DFT results

Q: What does PBEsol give for CuMo2O8Y (P-1)?
A: The computed E_g is 0.80 eV.

Q: What does LDA give for MgNScZr2 (P4/mmm)?
A: The mean atomic volume is 17.5 Å3/atom.